Computed values

According to Boltzmann equation in the hybrid HSE06, with Pb's mass set to 137.3, Sr3PbHf4Ge4O20 (space group P2, #3) (temperature: 300, mass of: Pb, mass: 137.3) has a HSE06 Boltzmann-transport mean phonon thermal conductivity at 300 K with mass substitution on one element of 1.63 W m⁻¹ K⁻¹, an average isotopically pure lattice thermal conductivity at 300 K (BTE, HSE06, atomic mass of one element changed) of 1.63 W m⁻¹ K⁻¹, a mean frequency-normalised phonon broadening at 300 K from HSE06 Boltzmann transport with one element's atomic mass artificially changed of 3.97 %, a wave-like tunneling fraction of κL at 300 K from the HSE06 Boltzmann transport equation with one element's atomic mass altered of 34.33 %, a Γ_4ph/Γ_total of heat-carrying modes (300 K, BTE, HSE06, modified mass for one element) of 14.5 % and a phonon mean free path at 50% cumulative lattice thermal conductivity at 300 K (BTE, HSE06, one element's mass changed) of 4.5 nm.

According to Boltzmann equation in the hybrid HSE06, with Au's mass set to 63.5, FeAuO2 (space group R-3m) (temperature: 300, mass of: Au, mass: 63.5) (remark: without scattering by spins, k-mesh untested) has a HSE06 Boltzmann-transport mean phonon thermal conductivity at 300 K with mass substitution on one element of 21.23 W m⁻¹ K⁻¹, a maximum directional κ_lat at T = 300 K from the phonon BTE with HSE06 force constants and an artificial mass for one element of 29.66 W m⁻¹ K⁻¹, a phonon thermal conductivity κph in the lowest-κ direction at 300 K, from the Boltzmann equation with the HSE06 hybrid functional and a modified mass for one element of 17.02 W m⁻¹ K⁻¹, a HSE06 BTE anisotropy factor of κ_lat (max/min over directions) at T = 300 K with the mass of one atomic species changed of 1.74, an average isotopically pure lattice thermal conductivity at 300 K (BTE, HSE06, atomic mass of one element changed) of 21.31 W m⁻¹ K⁻¹ and a κL along a at 300 K (HSE06 BTE, one element's mass changed) of 17.02 W m⁻¹ K⁻¹.

According to Boltzmann equation in the hybrid HSE06, with Ge's mass set to 58.7, CaCo2GeO6 (space group C2/m) (temperature: 300, mass of: Ge, mass: 58.7) has a HSE06 Boltzmann-transport mean phonon thermal conductivity at 300 K with mass substitution on one element of 23.27 W m⁻¹ K⁻¹, a maximum directional κ_lat at T = 300 K from the phonon BTE with HSE06 force constants and an artificial mass for one element of 31.93 W m⁻¹ K⁻¹, a phonon thermal conductivity κph in the lowest-κ direction at 300 K, from the Boltzmann equation with the HSE06 hybrid functional and a modified mass for one element of 7.13 W m⁻¹ K⁻¹, a HSE06 BTE anisotropy factor of κ_lat (max/min over directions) at T = 300 K with the mass of one atomic species changed of 4.48, an average isotopically pure lattice thermal conductivity at 300 K (BTE, HSE06, atomic mass of one element changed) of 23.94 W m⁻¹ K⁻¹ and a mean frequency-normalised phonon broadening at 300 K from HSE06 Boltzmann transport with one element's atomic mass artificially changed of 0.70 %.

According to Boltzmann equation in the hybrid HSE06, with Zn's mass set to 9, Zn2Ge5N8 (space group Pmn21) (temperature: 300, mass of: Zn, mass: 9.0) has a HSE06 Boltzmann-transport mean phonon thermal conductivity at 300 K with mass substitution on one element of 73.54 W m⁻¹ K⁻¹, a maximum directional κ_lat at T = 300 K from the phonon BTE with HSE06 force constants and an artificial mass for one element of 91.80 W m⁻¹ K⁻¹, a phonon thermal conductivity κph in the lowest-κ direction at 300 K, from the Boltzmann equation with the HSE06 hybrid functional and a modified mass for one element of 49.47 W m⁻¹ K⁻¹, a HSE06 BTE anisotropy factor of κ_lat (max/min over directions) at T = 300 K with the mass of one atomic species changed of 1.86, an average isotopically pure lattice thermal conductivity at 300 K (BTE, HSE06, atomic mass of one element changed) of 85.30 W m⁻¹ K⁻¹ and a mean frequency-normalised phonon broadening at 300 K from HSE06 Boltzmann transport with one element's atomic mass artificially changed of 0.24 %.

According to Boltzmann equation in the hybrid HSE06, with Cu's mass set to 16, delafossite LaCuO2 (temperature: 300, mass of: Cu, mass: 16.0) has a HSE06 Boltzmann-transport mean phonon thermal conductivity at 300 K with mass substitution on one element of 17.13 W m⁻¹ K⁻¹, a maximum directional κ_lat at T = 300 K from the phonon BTE with HSE06 force constants and an artificial mass for one element of 23.02 W m⁻¹ K⁻¹, a phonon thermal conductivity κph in the lowest-κ direction at 300 K, from the Boltzmann equation with the HSE06 hybrid functional and a modified mass for one element of 14.18 W m⁻¹ K⁻¹, a HSE06 BTE anisotropy factor of κ_lat (max/min over directions) at T = 300 K with the mass of one atomic species changed of 1.62, an average isotopically pure lattice thermal conductivity at 300 K (BTE, HSE06, atomic mass of one element changed) of 17.15 W m⁻¹ K⁻¹ and a mean frequency-normalised phonon broadening at 300 K from HSE06 Boltzmann transport with one element's atomic mass artificially changed of 2.40 %.

According to Boltzmann equation in the hybrid HSE06, with Ga's mass set to 100, ZnGaON (space group R3m) (temperature: 300, grain: 20, mass of: Ga, mass: 100.0) has a HSE06 Boltzmann-transport mean phonon thermal conductivity at 300 K with mass substitution on one element of 62.96 W m⁻¹ K⁻¹, a maximum directional κ_lat at T = 300 K from the phonon BTE with HSE06 force constants and an artificial mass for one element of 64.35 W m⁻¹ K⁻¹, a phonon thermal conductivity κph in the lowest-κ direction at 300 K, from the Boltzmann equation with the HSE06 hybrid functional and a modified mass for one element of 60.19 W m⁻¹ K⁻¹, a HSE06 BTE anisotropy factor of κ_lat (max/min over directions) at T = 300 K with the mass of one atomic species changed of 1.07, an average isotopically pure lattice thermal conductivity at 300 K (BTE, HSE06, atomic mass of one element changed) of 68.65 W m⁻¹ K⁻¹ and a mean frequency-normalised phonon broadening at 300 K from HSE06 Boltzmann transport with one element's atomic mass artificially changed of 0.70 %.

According to Boltzmann equation in the hybrid HSE06, with Sc's mass set to 88.9, LiScF4 (space group I41/a) (temperature: 300, mass of: Sc, mass: 88.9) has a HSE06 Boltzmann-transport mean phonon thermal conductivity at 300 K with mass substitution on one element of 3.72 W m⁻¹ K⁻¹, a maximum directional κ_lat at T = 300 K from the phonon BTE with HSE06 force constants and an artificial mass for one element of 3.72 W m⁻¹ K⁻¹, a phonon thermal conductivity κph in the lowest-κ direction at 300 K, from the Boltzmann equation with the HSE06 hybrid functional and a modified mass for one element of 3.72 W m⁻¹ K⁻¹, a HSE06 BTE anisotropy factor of κ_lat (max/min over directions) at T = 300 K with the mass of one atomic species changed of 1.00, an average isotopically pure lattice thermal conductivity at 300 K (BTE, HSE06, atomic mass of one element changed) of 3.73 W m⁻¹ K⁻¹ and a mean frequency-normalised phonon broadening at 300 K from HSE06 Boltzmann transport with one element's atomic mass artificially changed of 4.01 %.

According to Boltzmann equation in the hybrid HSE06, with In's mass set to 27, ordered In0.2Al0.8N (space group P21, #4) (temperature: 300, grain: 20, mass of: In, mass: 27.0) has a HSE06 Boltzmann-transport mean phonon thermal conductivity at 300 K with mass substitution on one element of 142.82 W m⁻¹ K⁻¹, a maximum directional κ_lat at T = 300 K from the phonon BTE with HSE06 force constants and an artificial mass for one element of 151.43 W m⁻¹ K⁻¹, a phonon thermal conductivity κph in the lowest-κ direction at 300 K, from the Boltzmann equation with the HSE06 hybrid functional and a modified mass for one element of 136.75 W m⁻¹ K⁻¹, a HSE06 BTE anisotropy factor of κ_lat (max/min over directions) at T = 300 K with the mass of one atomic species changed of 1.11, an average isotopically pure lattice thermal conductivity at 300 K (BTE, HSE06, atomic mass of one element changed) of 143.00 W m⁻¹ K⁻¹ and a mean frequency-normalised phonon broadening at 300 K from HSE06 Boltzmann transport with one element's atomic mass artificially changed of 0.20 %.

According to Boltzmann equation in the hybrid HSE06, with Si's mass set to 72.6, zinc-blende Ge0.5Si0.5 (temperature: 300, mass of: Si, mass: 72.6) has a HSE06 Boltzmann-transport mean phonon thermal conductivity at 300 K with mass substitution on one element of 82.67 W m⁻¹ K⁻¹, a maximum directional κ_lat at T = 300 K from the phonon BTE with HSE06 force constants and an artificial mass for one element of 82.67 W m⁻¹ K⁻¹, a phonon thermal conductivity κph in the lowest-κ direction at 300 K, from the Boltzmann equation with the HSE06 hybrid functional and a modified mass for one element of 82.67 W m⁻¹ K⁻¹, a HSE06 BTE anisotropy factor of κ_lat (max/min over directions) at T = 300 K with the mass of one atomic species changed of 1.00, an average isotopically pure lattice thermal conductivity at 300 K (BTE, HSE06, atomic mass of one element changed) of 91.63 W m⁻¹ K⁻¹ and a mean frequency-normalised phonon broadening at 300 K from HSE06 Boltzmann transport with one element's atomic mass artificially changed of 0.34 %.

According to Boltzmann equation in the hybrid HSE06, with Se's mass set to 32.1, Zn4SeS3 (space group R3m) (temperature: 300, mass of: Se, mass: 32.1) has a HSE06 Boltzmann-transport mean phonon thermal conductivity at 300 K with mass substitution on one element of 27.86 W m⁻¹ K⁻¹, a maximum directional κ_lat at T = 300 K from the phonon BTE with HSE06 force constants and an artificial mass for one element of 28.15 W m⁻¹ K⁻¹, a phonon thermal conductivity κph in the lowest-κ direction at 300 K, from the Boltzmann equation with the HSE06 hybrid functional and a modified mass for one element of 27.29 W m⁻¹ K⁻¹, a HSE06 BTE anisotropy factor of κ_lat (max/min over directions) at T = 300 K with the mass of one atomic species changed of 1.03, an average isotopically pure lattice thermal conductivity at 300 K (BTE, HSE06, atomic mass of one element changed) of 30.16 W m⁻¹ K⁻¹ and a mean frequency-normalised phonon broadening at 300 K from HSE06 Boltzmann transport with one element's atomic mass artificially changed of 1.90 %.

According to Boltzmann equation in the hybrid HSE06, with Be's mass set to 87.6, BeB4S7 (space group C2, #5) (temperature: 300, mass of: Be, mass: 87.6) has a HSE06 Boltzmann-transport mean phonon thermal conductivity at 300 K with mass substitution on one element of 25.34 W m⁻¹ K⁻¹, a maximum directional κ_lat at T = 300 K from the phonon BTE with HSE06 force constants and an artificial mass for one element of 26.87 W m⁻¹ K⁻¹, a phonon thermal conductivity κph in the lowest-κ direction at 300 K, from the Boltzmann equation with the HSE06 hybrid functional and a modified mass for one element of 24.55 W m⁻¹ K⁻¹, a HSE06 BTE anisotropy factor of κ_lat (max/min over directions) at T = 300 K with the mass of one atomic species changed of 1.09, an average isotopically pure lattice thermal conductivity at 300 K (BTE, HSE06, atomic mass of one element changed) of 25.78 W m⁻¹ K⁻¹ and a mean frequency-normalised phonon broadening at 300 K from HSE06 Boltzmann transport with one element's atomic mass artificially changed of 0.48 %.

According to Boltzmann equation in the hybrid HSE06, with Co's mass set to 69.7, ZnCoAlO4 (space group Imma, #74) (temperature: 300, mass of: Co, mass: 69.7) has a HSE06 Boltzmann-transport mean phonon thermal conductivity at 300 K with mass substitution on one element of 44.78 W m⁻¹ K⁻¹, a maximum directional κ_lat at T = 300 K from the phonon BTE with HSE06 force constants and an artificial mass for one element of 48.98 W m⁻¹ K⁻¹, a phonon thermal conductivity κph in the lowest-κ direction at 300 K, from the Boltzmann equation with the HSE06 hybrid functional and a modified mass for one element of 42.42 W m⁻¹ K⁻¹, a HSE06 BTE anisotropy factor of κ_lat (max/min over directions) at T = 300 K with the mass of one atomic species changed of 1.15, an average isotopically pure lattice thermal conductivity at 300 K (BTE, HSE06, atomic mass of one element changed) of 46.37 W m⁻¹ K⁻¹ and a mean frequency-normalised phonon broadening at 300 K from HSE06 Boltzmann transport with one element's atomic mass artificially changed of 0.53 %.

At the Boltzmann equation in the hybrid HSE06, with Pt's mass set to 69.7 level, Pt2Ga2O7 (space group C2/m, #12) (temperature: 300, mass of: Pt, mass: 69.7) shows a HSE06 Boltzmann-transport mean phonon thermal conductivity at 300 K with mass substitution on one element of 20.87 W m⁻¹ K⁻¹, a maximum directional κ_lat at T = 300 K from the phonon BTE with HSE06 force constants and an artificial mass for one element of 42.42 W m⁻¹ K⁻¹, a phonon thermal conductivity κph in the lowest-κ direction at 300 K, from the Boltzmann equation with the HSE06 hybrid functional and a modified mass for one element of 4.36 W m⁻¹ K⁻¹, a HSE06 BTE anisotropy factor of κ_lat (max/min over directions) at T = 300 K with the mass of one atomic species changed of 9.73, an average isotopically pure lattice thermal conductivity at 300 K (BTE, HSE06, atomic mass of one element changed) of 21.07 W m⁻¹ K⁻¹ and a mean frequency-normalised phonon broadening at 300 K from HSE06 Boltzmann transport with one element's atomic mass artificially changed of 0.89 %.